orthorhombic NbMnNiPt in Pmmm | r2SCAN | bulk modulus 193 GPa
La3Pd7As4 in C2/m | r2SCAN | formation energy -1.0 eV per atom